Calculated properties

PBE+D3(BJ) gives a neutral interstitial H atom in fcc K (27-atom cell) a density of states within about 0.4 eV of the Fermi level of 0.717 states/eV per atom.
PBEsol gives the tin hafnium titanium oxide SnHfTi2O8 (P3m1, #156) (remark: doubtful: the cell and its end members may not have kept one structure) an energy of mixing from SnHf3O8 and SnTi3O8 in the P3m1 structure of -0.689 meV/atom.
r2SCAN gives Zr substituting for Ti in TiWCo6 (P4/mmm) (1 in 4) a density of states within about 0.4 eV of the Fermi level of 0.840 states/eV per atom.
HSE06 gives ordered Sc0.6In0.4N (C2/m, #12) a calculated band gap of 2.79 eV.
SevenNet-l3i5 (machine-learned potential) predicts that a (001) slab of magnesium copper arsenide MgCuAs (P4/nmm, #129) (6.3 Å film) has a surface energy of 0.51 J/m2.
PBE gives Ta2NbC3 (P-3m1) a formation energy of -0.64 eV/atom.
HSE06 predicts that the (111) surface of diamond cubic Si (Fd-3m) (15.7 Å film, hydrogen-capped) has a calculated smallest direct gap of 2.386 eV. In experiments on bulk Si (Fd-3m), the smallest direct gap is 3.4 eV (300 K).
PBEsol gives the titanium aluminum gallium oxide TiAlGa2O6 (R3, #146) a magnetic moment of 0.10 μB/atom.
PET-OMat-S+D3(BJ) (machine-learned potential) predicts that ScSbSe2Te (R3m, #160) has a formation energy of -0.84 eV/atom.
SevenNet-0 (machine-learned potential) gives the (100) surface of CdHgS2 (Pmn21) (12.7 Å film) a surface energy of 0.21 J/m2.
PBE predicts that SnSi2Ge3 (Pmn2_1, #31) has a volume of 24.4 Å³/atom.
PBEsol gives a neutral Al antisite on the Li site in LiRhAl2 intermetallic (I4/mmm, #139) (under +2% of biaxial strain in the (001) plane, 32-atom cell) a density of states within about 0.4 eV of the Fermi level of 0.352 states/eV per atom.
r2SCAN gives TaFe (Pm-3m) a volume of 14.5 Å³/atom.
PET-MAD-S 1.6 (machine-learned potential) gives a (11-20) slab of Al2CS (R-3m, #166) (9.6 Å film) a surface energy of 1.69 J/m2.
PBEsol gives the (010) surface of ZrTiSi4 (Pmmn) (3.6 Å film) (remark: doubtful: it includes the strain energy of another functional's geometry) a surface energy of 1.85 J/m2.
PBE predicts that Mg-site Au in zincblende MgSe (1 in 27) has a net spin moment of the cell of 1 μB and a largest spin moment on one atom of 0.275 μB.